First-principles data

ordered Hf$_{0.5}$Zr$_{0.5}$O$_2$ (Pc, monoclinic), fluorine on the oxygen site adjacent to tantalum on the hafnium site, polar orthorhombic phase, Hf and Zr in alternate (001) planes, charge -1, spin 1/2, on the O site with 2 Hf and 2 Zr at a mean 2.19 Å, about C1 symmetry, nucleus: Zr with 6 O at 1.99 to 2.29 Å and 1 F at 2.33 Å, 3.88 Å from the atom with the most spin by DD-PBE0 on HSE06 geometries (remark: hardly checked against measurements for such a metal; this charge is never the stable one; the isotropic part lacks core polarization) → Zr-91 spin-dipolar hyperfine constant A$_{dip}$ (A∥ = A$_{iso}$ + 2A_dip) -0.85 MHz
bixbyite indium oxide (Ia-3, cubic), ruthenium on the indium site, charge +1, spin 1, on the In site with 6 O at a mean 2.18 Å, about Ci symmetry, nucleus: In with 6 O at 2.12 to 2.29 Å, 3.34 Å from the atom with the most spin, mean of 2 alike by HSE06 hybrid DFT (remark: the isotropic part lacks core polarization) → smallest-magnitude principal component of the indium-115 hyperfine interaction 67.9 MHz, ¹¹⁵In A-tensor principal component (middle in magnitude) 68.4 MHz, principal ¹¹⁵In hyperfine coupling constant of largest magnitude 77.4 MHz
tetragonal iridium oxide (P4$_2$/mnm, tetragonal), Mo impurity, rich limits set by the pure elements or spontaneous vacancies, ignoring other compounds by optB86b-vdW on r2SCAN geometries (remark: not checked against measurements) → activation energy for interstitial diffusion at equilibrium under Ir-rich conditions, referenced to the most stable site 6.03 eV, activation energy for interstitial diffusion at equilibrium under O-rich conditions, referenced to the most stable site 8.86 eV
TiO$_2$ (amorphous), reaction Ti-O + H2S → Ti-SH + H-O of one molecule with one Ti-O bond, at one 1.94 Å bond picked as typical, with the attacked Ti bonded to 6 O, and the leaving O to 3 Ti at angles of 113° and 134° to the bond, in the product by r2SCAN+rVV10 (remark: a learned potential made the glass; other bonds change too; the molecule splits at another bond first) → distance between the attacked Ti and the leaving O 2.88 Å, distance from the molecule-derived S to the attacked Ti site 2.65 Å, separation between the incoming molecule's S and the transferred H 3.65 Å, O(leaving)–H(transferred) distance 1.00 Å
amorphous SiO2 with 4.1 OH per nm², reaction O-H* + O-La(OH)2* → (O)2La(OH)* + H2O (condensation; following O-H* + LaCp3 → O-La(C5H5)2* + CpH and then O-La(C5H5)2* + H2O → O-La(C5H5)(OH)* + CpH and then O-La(C5H5)(OH)* + H2O → O-La(OH)2* + CpH; the grafted La is bonded to two O and three OH of the surface), 1.45 nm² cell by HSE06-D3(BJ)//r2SCAN+rVV10 (remark: one patch of a glass that a learned potential made; other bonds change too) → theoretical thin-slab band gap including surface states at the transition state 6.81 eV, theoretical E$_{gap}$ (thin slab, incl. surface states, after reaction, any gas product removed) 6.39 eV, slab HOMO energy vs. vacuum after reaction (any gas-phase product removed) -7.92 eV, lowest unoccupied orbital energy of the slab on the vacuum scale after the step, once any gaseous product has left -1.53 eV
pre-reactive complex for gas-phase ligand exchange between RhCl3 and GeH4 to form RhHCl2 and GeH3Cl, spin multiplicity 1 by PW6B95-D3(BJ)//ωB97X-D3(BJ) (remark: not checked against measurements; a ground state's spin is unsure) → H$_{rel}$ (298 K, separated reactants as zero) -57.8 kJ mol⁻¹
bare m-HfO$_2$(-111), band of the antisymmetric Hf-O stretch of O bonded to three Hf (mixed with the antisymmetric Hf-O stretch of O bonded to two Hf; skeletal bend at Hf bonded to seven O; one mode per cell) at the reacting site after the step HfCl3* → HfCl2* + Cl* (earlier: HfCl4 dissociates at its bond to Cl), 1.3 nm² cell by DFT (PBEsol) (remark: such values missed their lab check in r2SCAN+rVV10; the product may have lower forms; less sure, as it couples to atoms that were held) → harm. freq. 627 cm-1
hydroxylated hexagonal La2O3(0001), with 10.0 OH per nm², reaction O-H* + Ta(NMe2)5 → O-Ta(NMe2)4* + HNMe2 (first ligand exchange), 1.20 nm² cell by transition-state theory on rev-vdW-DF2//r2SCAN+rVV10 (remark: r2SCAN+rVV10 missed its lab check on barriers) → log10(k/s⁻¹) from the adsorbed state at 100 °C 11.3, log10(k/s⁻¹) from the adsorbed state at 200 °C 11.6, log10(k/s⁻¹) from the adsorbed state at 300 °C 11.8, log10(k/s⁻¹) from the adsorbed state at 400 °C 12.0
otherwise hydrogen-terminated Si(110) surface, reaction SiH3Cl(g) → SiH2Cl* + H* (dissociative adsorption) at two top atoms that face each other across a trough (bare Si and bare Si), 1.25 nm² cell by HSE06-D3(BJ)//r2SCAN+rVV10 (remark: r2SCAN+rVV10 missed its lab check on barriers) → transition-state energy relative to the adsorbed state 0.12 eV, transition-state energy relative to the separated reactants -0.24 eV, reverse barrier 2.35 eV, overall barrier height, largest energy difference between any state and a later, higher one 0.12 eV
OsAl (Pm-3m), Be on Al's site, rich limits set by the pure elements or spontaneous vacancies, ignoring other compounds by RPBE on r2SCAN geometries (remark: not checked against measurements) → defect formation energy of dissolved Be, Os-rich chemical potentials, bulk Be reference 0.32 eV, defect formation energy of dissolved Be, Al-rich chemical potentials, bulk Be reference 1.05 eV
tetragonal ordered Ge$_{0.25}$Si$_{0.75}$ (P-4m2, tetragonal), titanium on the silicon site, an ordered alloy, on the 2g site with 2 Si + 2 Ge neighbours at a mean 2.38 Å by HSE06 hybrid DFT → shortest Ti–Ge separation, defect charge 0 2.51 Å
amorphous Al3O3N, one Ne atom, at one cell's lowest site, centred 2.22 Å from the nearest atom of the undisturbed glass, closest contact Ne to O 2.39 Å by PBE0-D3(BJ) on r2SCAN+rVV10 geometries (remark: not checked against measurements; a learned potential made the glass) → solution energy (relative to the free gas, negative if bound) 0.77 eV